Calculated properties

formula	symmetry	case	theory	remark	result
tetragonal PrRhSi	No. 129	-	PBEsol+U	-	calculated energy gap 0.00 eV
hexagonal BaNi₃Ga₂	No. 191	-	r2SCAN	-	electronic DOS in a window of about ±0.2 eV centered on the Fermi energy 0.388 states/eV per atom; Drude plasma energy ħω_p averaged over directions 4.173 eV; ħω_p,ab 2.354 eV; c-axis unscreened plasma energy 6.415 eV; ρ × λ (directional average) 18.06 10⁻¹⁶ Ω m²; ρλ perpendicular to the c-axis 42.12 10⁻¹⁶ Ω m²
tetragonal BaZrN₂	No. 129	-	PBEsol	-	K0 110 GPa
SbBr3	P-1	at 4 GPa	r²SCAN+D3(BJ)	without LO-TO splitting	highest Γ-point phonon frequency 209 1/cm